Computed values

Task: estimate the DFT (r2SCAN) result for an O atom (bonded to 1 Ga and 3 Zn; 2.87 Å from the defect) at an O vacancy holding one H (charge -1; as H on metal; the missing O was bonded to 1 In, 1 Ga and 1 Zn; nearest metals Ga at 1.8 Å, Zn at 2.1 Å, In at 2.3 Å, Zn at 2.9 Å and Zn at 3.2 Å) in underdense amorphous InGaZnO$_{4}$ of density 5.24 g/cm³ (remark: such values missed their lab check; a learned potential made the glass; it may ionize in a larger cell; metals trap two of the electrons, and in HSE06 such forms are almost never as stable as charge +1).
Answer: quadrupole coupling C_Q of ¹⁷O -2.63 MHz and field-gradient asymmetry η 0.88